Computed values

Q: What does PBE+D3(BJ) give for AlB3N4 [Pmm2] (pressure: 4.5 GPa)?
A: The longest center-to-vertex distance in the B coordination polyhedron is 1.582 angstrom and the volume strain ε_V is -9.025 %.